Compound  Case  Method  Remark  Relative energy ΔE of the reactant complex (free gas + empty glass = 0) [eV]
amorphous SiO2 of ordinary density, built by bond switching  reaction Si-O + NH3 → Si-NH2 + H-O of one molecule with one Si-O bond, at one 1.62 Å bond picked as typical, with the attacked Si bonded to 4 O, and the leaving O to 2 Si at an angle of 157° to the bond  r2SCAN+rVV10  not checked against measurements; the glass is a bond-switching model  -0.28
Si32C16O48H32 model of organosilicate glass (SiCOH) in which one bridge in four is CH2  reaction Si-C + NH3 → Si-NH2 + H-C of one molecule with one Si-C bond, representative scissile bond of 1.85 Å, attacked Si center bearing 2 O and 2 C, departing C bearing 2 H and 2 Si, angled 110°, 110° and 111° from that bond  r2SCAN+rVV10  not checked against measurements; the glass is a bond-switching model  -0.51
hydrogenated amorphous silicon carbonitride (SiCN:H) with 21% H (modelled as Si46N32C26H28)  reaction Si-H + HF → Si-F + H2 of one molecule with one Si-H bond, at one 1.49 Å bond picked as typical, with the attacked Si bonded to H at 1.49, N at 1.81, C at 1.94 and C at 2.13 Å, and the leaving H to 1 Si  rev-vdW-DF2 on r2SCAN+rVV10 geometries  not checked against measurements; the glass is a bond-switching model; this glass's gap and easiest reactions may be those of defects  -1.05
hydrogenated amorphous SiCN with 39 atomic percent hydrogen (simulated as Si36N22C28H54)  reaction Si-N + H2O → Si-OH + H-N of one molecule with one Si-N bond, one representative bond, d(Si–N) = 1.72 Å, attacked Si bound to 3 N + 1 C, leaving N to 1 H + 2 Si, angles to the bond at N = 118°, 128°  rev-vdW-DF2 on r2SCAN+rVV10 geometries  not checked against measurements; the glass is a bond-switching model  -0.23